Calculated properties

Compound & Symmetry & System & Method & Remark & Result \\
\hline
In4PAsSb2 & Amm2 & - & DFT-LDA & doubtful: it includes the strain energy of another functional's geometry & formation energy -0.11 eV per atom \\
monoclinic LiC2O2 & C2/m, monoclinic & P_C center (site 2 of 2), 1 in 20 & r2SCAN meta-GGA & - & total spin magnetic moment of the cell 1 μB; maximum site-projected spin moment 0.137 μB \\
monoclinic CdHgZn2Te4 (010) surface & Cm, monoclinic & 6.6 Å film & r2SCAN meta-GGA & - & surface energy σ 0.22 J/m^2 \\
Hf3SiN & - & thin (110)-oriented layer, about 10 Å thick (on the ordered crystal's own axes), with Zr for the outermost Hf & DFT (PBEsol) & - & E_vac − EF 3.47 eV \\
ZrNb2MoN4 & P3m1 & - & r²SCAN+SOC & - & density of electronic states g(E) within roughly 0.4 eV on either side of the Fermi level 0.350 states/eV per atom \\
tetragonal Cs3CdBr5 & I4/mcm, tetragonal & v_Cs⁰ center (10-fold site), 36-atom cell, from the pure elements & r²SCAN+D4 & - & energy of formation 5.40 eV \\
hexagonal Co4PtNi (11-20) surface & P6/mmm, hexagonal & 6.0 Å film & HSE06 hybrid DFT & doubtful: it includes the strain energy of another functional's geometry & surface energy σ 1.72 J/m^2 \\
tetragonal ScRhAu2 (100) surface & I4/mmm, tetragonal & 3.9 Å film & DFT-LDA & doubtful & density of electronic states g(E) within roughly 0.2 eV on either side of the Fermi level 0.481 states/eV per atom \\
tetragonal rubidium tetrachlorochromate(II) & I4/mmm, tetragonal & (100) slab, 12.4 Å film & HSE06 hybrid DFT & doubtful & theoretical band gap 0.37 eV \\
tetragonal Ni5Cu4 & I4/mmm, tetragonal & - & MACE-MPA-0 (machine-learned potential) & - & polycrystalline shear modulus in the Voigt-Reuss-Hill approximation 68.86 GPa; polycrystalline Young's modulus (Hill) 180.9 GPa; C11 281.0 GPa; C12 68.49 GPa; C13 138.7 GPa; C33 202.5 GPa \\
Hf2NbAl & P4/mmm & neutral Nb vacancy, 32-atom cell, from the pure elements & r2SCAN meta-GGA & - & energy of formation 1.24 eV \\
tetragonal MgSc14Hf & P4/mmm, tetragonal & - & r2SCAN meta-GGA & - & lattice constant a 6.520 Å; unit-cell parameter c 9.292 Å \\
rhombohedral BaRh4SO7 & R-3m, rhombohedral & far pair & HSE06 hybrid DFT & - & theoretical largest spacing between adjacent energy levels near the Fermi level 1.923 eV; theoretical E_gap (HOMO-LUMO) 0.218 eV \\
rhombohedral CaY2ZrO6 & R3, rhombohedral & Ti_Y center (site 2 of 2), 1 in 8 & PBEsol+SOC & - & total spin magnetic moment of the cell 0.999 μB; maximum site-projected spin moment 0.737 μB; largest orbital moment magnitude on any atom 0.003 μB \\
C11b Cr2Al & - & Ni_Al center, 20% Ni & r²SCAN+rVV10 & - & density of electronic states g(E) within roughly 0.4 eV on either side of the Fermi level 0.799 states/eV per atom \\
MnRh5In4 & P4/mmm & - & r2SCAN meta-GGA & - & V/N 16.0 A^3/atom \\